Simulation summary

Q: What does PBE+D3(BJ) give for monoclinic GeSSe in P2_1/m?
A: The bulk modulus B0 is 39 GPa.